Calculated properties

An In atom (bonded to 6 O; 3.96 Å from the defect) at an O vacancy holding one H (charge -1; as H on metal; the missing O was bonded to 3 In; nearest metals In at 1.7 Å, In at 2.0 Å, In at 2.3 Å, In at 2.9 Å and Zn at 3.4 Å) in amorphous In-Zn oxide (In:Zn = 5:1) was studied in LAK on r2SCAN geometries (remark: such values missed their lab check, which had only other elements; a learned potential made the glass; the structure isn't a minimum in HSE06; it may ionize in a larger cell; metals trap two of the electrons, and in HSE06 such forms are almost never as stable as charge +1), where its quadrupole coupling C_Q of ¹¹⁵In equals -227 MHz.
Within r2SCAN, an In atom (bonded to 5 O; 2.23 Å from the defect) at an O vacancy holding two H (charge +2; as one H on metal and a hydroxyl; the missing O was bonded to 1 In and 2 Zn; nearest metals Zn at 1.9 Å, Zn at 2.0 Å, In at 2.2 Å, Zn at 2.7 Å and Zn at 3.1 Å) in a-InGaZnO (In:Ga:Zn = 5:1:6) (remark: such values missed their lab check, which had only other elements; a learned potential made the glass) is found to have a quadrupole coupling C_Q of ¹¹⁵In of -316 MHz and a field-gradient asymmetry η of 0.60.